formula & system & functional & remark & result \\
\hline
Co4 cluster adsorbed on monolayer WS$_2$ & most stable three-dimensional or standing geometry & r2SCAN+rVV10 & - & shortest Co-Co distance within the cluster 2.36 Å; shortest distance to a surface S atom 2.10 Å; net Bader charge on the cluster 1.12 e; net Hirshfeld spin moment on the cluster 6.1 μB; adhesion energy against the free cluster frozen in this shape (positive if bound) 4.35 eV \\
Co_2 on clean monoclinic HfO$_2$(-111) & most stable of the structures adsorbed flat & r2SCAN+rVV10 & - & shortest Co-Co distance within the cluster 2.40 Å; shortest distance to a surface O atom 1.99 Å; net Bader charge on the cluster 0.28 e; net Hirshfeld spin moment on the cluster 4.1 μB; adhesion energy against the free cluster frozen in this shape (positive if bound) 3.61 eV \\
supported Co_6 cluster on bare MgO(100) & most stable of the structures adsorbed flat & r2SCAN+rVV10 & the flat form isn't level & shortest Co-Co distance within the cluster 2.23 Å; shortest distance to a surface O atom 1.97 Å; net Bader charge on the cluster -0.36 e; net Hirshfeld spin moment on the cluster 12.2 μB; adhesion energy against the free cluster frozen in this shape (positive if bound) 4.43 eV \\
Co3 cluster adsorbed on monolayer MoSe$_2$ & most stable of the structures adsorbed flat & r2SCAN+rVV10 & the flat form isn't level & shortest Co-Co distance within the cluster 2.34 Å; shortest distance to a surface Se atom 2.24 Å; net Bader charge on the cluster 0.77 e; net Hirshfeld spin moment on the cluster 5.2 μB; adhesion energy against the free cluster frozen in this shape (positive if bound) 3.48 eV \\
Co_4/θ-TaN(0001) with 1 ML NH occupying the next N sites & most stable of the structures adsorbed flat & DFT (PBEsol) & a lower flat form between the capping groups may have been missed; its magnetic state differs between methods; an idealized termination & shortest Co-Co distance within the cluster 2.12 Å; shortest distance to a surface H atom 2.30 Å; net Bader charge on the cluster -0.08 e; net Hirshfeld spin moment on the cluster 9.2 μB; adhesion energy against the free cluster frozen in this shape (positive if bound) 0.74 eV \\
a 3-atom Co cluster on Co(0001) & lowest flat-lying form & RPBE & - & shortest Co-Co distance within the cluster 2.41 Å; shortest distance to a surface Co atom 2.34 Å; net Bader charge on the cluster 0.13 e; net Hirshfeld spin moment on the cluster 6.3 μB; adhesion energy against the free cluster frozen in this shape (positive if bound) 6.95 eV \\
adsorbed Co cluster of size n = 2 on Ru(0001) & most stable of the structures adsorbed flat & r2SCAN+rVV10 & - & shortest Co-Co distance within the cluster 2.56 Å; shortest distance to a surface Ru atom 2.42 Å; net Bader charge on the cluster 0.35 e; net Hirshfeld spin moment on the cluster 4.4 μB; adhesion energy against the free cluster frozen in this shape (positive if bound) 6.57 eV \\
supported Co_5 cluster on bare TaC(100) & most stable of the structures adsorbed flat & r2SCAN+rVV10 & - & shortest Co-Co distance within the cluster 2.34 Å; shortest distance to a surface C atom 1.84 Å; net Bader charge on the cluster 0.10 e; net Hirshfeld spin moment on the cluster 9.3 μB; adhesion energy against the free cluster frozen in this shape (positive if bound) 11.36 eV \\